Simulation summary

interstitial C at the asymmetric 70° grain boundary (10 -6 -4 1)/(8 -6 -2 -9) in hcp Ru, site ranked 29 of 94 from the most stable by a learned potential, 0.99 solute atoms per nm² | r2SCAN (remark: not checked against measurements) | segregation energy from its most stable site in bulk Ru (negative if bound) -0.99 eV